{"formula": "otherwise hydrogen-covered (0001) face of 4H-SiC with bilayer steps", "case": "reaction H2O(g) → OH* + H* (dissociative adsorption; OH goes to the Si atom and H to the C atom) at an atom of a step's edge and a top atom bonded to it (bare C and bare Si), 2.62 nm² surface cell", "xc": "rev-vdW-DF2//r2SCAN+rVV10", "remark": "r2SCAN+rVV10 missed its lab check on barriers", "activation barrier relative to the adsorbed state [eV]": 0.26, "relative energy of the transition state (zero = separated reactants) [eV]": -0.87, "ΔE‡_rev [eV]": 2.89}
{"formula": "F on O's site in amorphous Ga-Zn oxide (Ga:Zn = 1:2)", "case": "charge +1, as a fluoride ion, with F bonded to Ga at 1.91 Å, Zn at 2.14 Å", "xc": "DFT-r2SCAN", "remark": "a learned potential made the glass", "highest harmonic frequency from a partial Hessian of the defect atoms only [1/cm]": 393, "q_Bader of that F [e]": -0.79}
{"formula": "CoGa₃", "sg": "P4₂/mnm, No. 136", "case": "r2SCAN-optimized geometry", "xc": "DFT-HSE06", "specific Sharvin conductance, (001) plane [×10¹⁵ S/m²]": 0.216, "specific Sharvin conductance, (100) plane [×10¹⁵ S/m²]": 0.212, "specific Sharvin conductance, (110) plane [×10¹⁵ S/m²]": 0.198, "specific Sharvin conductance, (101) plane [×10¹⁵ S/m²]": 0.203, "specific Sharvin conductance, (111) plane [×10¹⁵ S/m²]": 0.207}
{"formula": "amorphous Ga2O3", "case": "Ga atom (bonded to 5 O; 3.86 Å from the defect) at interstitial H (charge -1; as H on metal; nearest metals Ga at 1.5 Å, Ga at 3.0 Å, Ga at 3.1 Å, Ga at 3.1 Å and Ga at 3.2 Å)", "xc": "HSE06 on r2SCAN geometries", "remark": "such values missed their lab check; a learned potential made the glass; usually not the lowest form at this charge", "⁷¹Ga quadrupole coupling C_Q (eQV_zz/h) [MHz]": 15.2}
{"formula": "reaction C₂H₅* + O* → CH₃CH* + OH* on the Rh(111) surface", "xc": "harmonic transition-state theory on r2SCAN+rVV10//rev-vdW-DF2", "remark": "the same calculation in rev-vdW-DF2 missed its lab check on barriers; the slab's lower magnetic state isn't used", "log10 k_fwd (s⁻¹ per site, unit coverages) at 200 °C": 0.2, "log10 k_fwd (s⁻¹ per site, unit coverages) at 300 °C": 2.4, "log10 k_fwd (s⁻¹ per site, unit coverages) at 400 °C": 4.0, "base-10 logarithm of the per-site reverse rate constant in s⁻¹ at 300 °C and unit coverages": 0.5}
{"formula": "low-density non-crystalline InGaZnO₄ (mass density 5.53 g/cm³)", "case": "O atom (bonded to 2 Ga and 2 Zn; to 2 Ga and 1 Zn without the defect; 3.32 Å from the defect) at interstitial H (charge -1; as H on metal; nearest metals Zn at 1.6 Å, Ga at 2.0 Å, Zn at 3.0 Å, Zn at 3.1 Å and In at 3.2 Å)", "xc": "DFT-r2SCAN", "remark": "not checked against measurements; a learned potential made the glass; usually not the lowest form at this charge; without the cell's charged background, about 0.2 eV higher per unit of positive charge; with the core hole its sign may differ", "O 1s binding energy shift in the initial-state approximation, relative to the O mean in the pristine film [eV]": -0.04, "initial-state O 1s core-level binding energy shift relative to the same atom in the defect-free structure [eV]": 0.17}
{"formula": "amorphous HfO₂ surface bearing 6.7 OH groups per nm²", "case": "full inhibitor layer of aniline (bound by aniline + OH* → C6H6N* + H2O), inhibitor coverage 4.2 nm⁻² (molecules), 1.19 nm² cell", "xc": "r2SCAN+rVV10", "remark": "one patch of a glass that a learned potential made; the full layer is unfavourable at 200 °C and 100 Pa", "maximum gap diameter in the layer after loss of its most weakly bound molecule [Å]": 2.3, "projected vdW area of the molecules per unit surface area, overlaps counted once": 0.95, "diameter of the widest gap between adsorbed molecules [Å]": 1.2, "average layer height above the surface, taken at the molecules' uppermost atoms [Å]": 4.2}
{"formula": "fluorinated wurtzite ZnO(101̄0) with 11.9 F/nm²", "case": "reaction Zn* + 2 F* + 2 N2H4(g) → Zn vacancy + ZnF2(N2H4)2(g) at a top Zn atom (originally bonded to 4 F and 1 O), 1.34 nm² surface cell", "xc": "HSE06-D3(BJ)//r2SCAN+rVV10", "remark": "not checked against measurements; the surface is metastable, as it has a lower form", "energy change of the overall reaction per etched atom [eV]": 0.54}
{"formula": "wurtzite GaN with In on 33.3% of the cation sites", "case": "(0001) film at +3% biaxial strain, one quasi-random Ga32In16N48 cell, uniform polarization reversal through the layered hexagonal structure", "xc": "r2SCAN+rVV10", "remark": "this method missed its lab check; real films switch at far lower fields", "intrinsic E_c from the steepest slope of the path (forward) [MV/cm]": 29.9, "E_c,int from the path's maximum slope, backward direction [MV/cm]": 30.1}
{"formula": "interstitially incorporated Mn in amorphous SiO₂", "case": "for q = 0, averaged over cells with only the lowest-energy site of each counted", "xc": "HSE06 on r2SCAN geometries", "remark": "not checked against measurements; a learned potential made the glass", "solution energy with a gas-phase Mn atom as reference [eV]": -0.42}
{"formula": "an O vacancy holding two H in amorphous In-Ga-Zn oxide (In:Ga:Zn = 5:1:6)", "case": "mean over sites", "xc": "HISS", "remark": "a learned potential made the glass; not checked against measurements; a larger cell would probably lower r2SCAN's barrier at some sites", "lowest single-step barrier from two metal-bound H atoms to one metal-bound H and a hydroxyl in charge state 0 [eV]": 1.51, "lowest single-step barrier for H₂ formation from two metal-bound H atoms in charge state 0 [eV]": 1.71}
{"formula": "clean W(110) surface", "case": "reaction Mo(MeCp)(CO)2(NO) → Mo(MeCp)(CO)(NO)* + CO* (Mo(MeCp)(CO)2(NO) = dicarbonyl(methylcyclopentadienyl)(nitrosyl)molybdenum) at a full inhibitor layer of acetic acid (bound by AcOH → C2H3O2* + ½ H2; 7.4 per nm²), 1.48 nm² periodic slab, gas held at 10 Pa", "xc": "transition-state theory on optB88-vdW//r2SCAN+rVV10", "remark": "not checked against measurements; a product has no bond to the surface, and might desorb; the inhibitors move aside, over an unknown barrier; the product can fall back, so it assumes a further step that takes 1 s; with estimated vibrations", "lg(r_net / s⁻¹) per site, competing pathways excluded, T = 150 °C": -32.1, "lg(r_net / s⁻¹) per site, competing pathways excluded, T = 250 °C": -29.4, "lg(r_net / s⁻¹) per site, competing pathways excluded, T = 350 °C": -27.6}
{"formula": "regular O site near the interface between amorphous In₃GaZn₂O₈ and amorphous HfO₂ on top of it", "case": "0.5 Å into the amorphous In3GaZn2O8 from interface 1, total charge +1, reaction: O-H → H on another O, sought towards the channel's middle", "xc": "HISS + transition-state theory with a kT/h prefactor", "remark": "one path at one site in one model; not checked against measurements", "log10 of the ZPE-corrected reverse rate constant in s⁻¹ at 125 °C": 4.4, "log10 of the ZPE-corrected reverse rate constant in s⁻¹ at 400 °C": 8.1}
{"formula": "bare Si0.5Ge0.5(100), with buckled dimers (p(2×2))", "case": "Cl atom (bonded to Si of the surface) of reacted MoO2Cl2 (split into ClMoO2 (on Ge and Si) and Cl (on Si)), coverage 0.82 per nm²", "xc": "HSE06 ΔSCF on r2SCAN+rVV10 geometries", "remark": "its lab check passed, but had no case like this; one random arrangement of the alloy; other products may be lower", "Cl 2p3/2 XPS binding energy referred to the vacuum level of the surface before adsorption and calibrated to a single measured peak [eV]": 203.50}
{"formula": "wz-AlN with a cation-site Y concentration of 16.7%", "case": "(0001) film, -2% epitaxial strain, one Al₄₀Y₈N₄₈ SQS supercell", "xc": "DFT (LDA)", "remark": "the same calculation in r2SCAN+rVV10 missed its lab check", "thickness-mode electromechanical coupling coefficient kt² [%]": 6.7}
{"formula": "Ge (Fd-3m) with Al on 1.56% of the Ge sites (6.8×10²⁰ cm⁻³)", "case": "periodic array of neutral dopants, at the undoped r2SCAN lattice, no spin-orbit coupling, conduction band edge taken at L", "xc": "TASK on r2SCAN geometries", "remark": "the same calculation in HSE06 missed its lab check", "upward shift of the absorption onset energy [eV]": 0.652, "hole conductivity effective mass [m_e]": 0.271, "Drude plasma frequency [eV]": 1.87}
{"formula": "gas-phase dissociation GaBr3(py) → GaBr2(py) + Br", "case": "py: pyridine", "xc": "PBE0-D3(BJ)//ωB97X-D3(BJ)", "remark": "not checked against measurements", "bond cleavage energy at 0 K [eV]": 3.80}
{"formula": "the aqueous cleavage of the Y-O bond of Y(OH)2(H2O)-OSi(OH)3 (a cluster model of a silicate of Y) by HF with H3O⁺", "case": "3 further explicit waters, etchant at 1 mol/L, its parts already together, a path on which the metal first binds the new group", "xc": "ωB97M-V/C-PCM//B3LYP-D4", "remark": "this method missed its lab check; the metal has fewer neighbors than in many solids, so may react far more easily than its film; the metal may hold too few waters; ωB97M-V's barriers on metals are below measured ones; forms with a further bridge, which can be much lower, were left out", "ΔG‡(25 °C, largest rise from reactants or any earlier minimum) [kJ mol⁻¹]": 72.7, "lg(k/s⁻¹) per bond from Eyring theory at 25 °C and c(preassociated etchant) = 1 mol/L": 0.1}
{"formula": "As substituting for Si at the coincidence interface of tetragonal MoSi2(110) with Si-terminated 3C-SiC(111)", "case": "1 solute per 0.71 nm², 4:9 surface unit cell match, twist angle 0.1°, SiC strain -2% and -2.3%", "xc": "DFT-r2SCAN", "remark": "not checked against measurements; an idealized interface, with no sites tried inside the SiC", "E_seg^FS, substitutional solute from bulk MoSi₂ to the MoSi₂ fracture surface (negative = bound) [eV]": -0.88}
{"formula": "amorphous In-Ga-Zn oxide (In:Ga:Zn = 1:3:2)", "case": "Ga atom (neighbours O at 1.81, 1.83 and 1.84 Å; nearest metal Ga at 2.77 Å; 1.84 Å from the defect) with the most spin in its sphere at an O vacancy (charge +1; the missing O was bonded to 1 In and 2 Ga; nearest metals Ga at 1.8 Å, Ga at 1.8 Å, In at 2.5 Å, Ga at 3.0 Å and Zn at 3.2 Å)", "xc": "DFT-r2SCAN", "remark": "a learned potential made the glass; this form is never the stable one in HSE06", "l = 0 component of the spin population in the atom's PAW augmentation sphere [electrons]": 0.051, "on-site p spin magnetisation within the PAW radius [electrons]": 0.091, "d component of the site-projected spin magnetisation (PAW sphere) [electrons]": 0.016}
{"formula": "AlN(0001) with every outermost Al atom capped, 75% by NH₂ and 25% by NH₃", "case": "reaction N-H* + butanal → N-(butanal·H)*, 1.00 nm² periodic slab, gas held at 10 Pa", "xc": "transition-state theory on rev-vdW-DF2//r2SCAN+rVV10", "remark": "this method missed its lab check on sticking probabilities; a lower, reacted state exists; the polar slab has an unscreened field; the product can fall back, so it assumes a further step that takes 1 s", "lg(r_net / s⁻¹) per site, competing pathways excluded, T = 150 °C": -17.7, "lg(r_net / s⁻¹) per site, competing pathways excluded, T = 250 °C": -17.2, "lg(r_net / s⁻¹) per site, competing pathways excluded, T = 350 °C": -16.9, "lg(r_net / s⁻¹) per site, competing pathways excluded, T = 450 °C": -16.6}
{"formula": "atomic O on the Al/Sc-terminated Al3Sc(111) surface", "case": "1.1 O atoms/nm², most stable site", "xc": "rev-vdW-DF2", "remark": "this method missed its lab check on pure metals", "binding energy of O on the surface with respect to gaseous H₂O − H₂ (negative when exothermic) [eV]": -2.27}
{"formula": "atomic Br adsorbed on Si-terminated C54-TiSi2(111)", "xc": "rev-vdW-DF2", "remark": "this method missed its lab check on binding energies", "adsorption free energy in the harmonic approximation at 200 °C and 10 Pa [eV]": -1.90, "adsorption free energy in the harmonic approximation at 300 °C and 10 Pa [eV]": -1.69, "adsorption free energy in the harmonic approximation at 400 °C and 10 Pa [eV]": -1.50}
{"formula": "polar orthorhombic ZrO₂ whose cation sites are 12.5% La and 6.25% Si, with 3.12% of the O sites vacant to compensate", "case": "zero stress, single Zr₂₆La₄Si₂O₆₂ SQS, single domain, axis 1 ∥ long axis, axis 3 ∥ P (fluorite reference)", "xc": "DFT-PBEsol", "remark": "not checked against measurements; the polar phase is strongly distorted", "piezoelectric constant e31 [C/m2]": -2.57, "piezoelectric constant e32 [C/m2]": -1.18, "piezoelectric constant e15 [C/m2]": -0.01, "piezoelectric constant e24 [C/m2]": 0.74}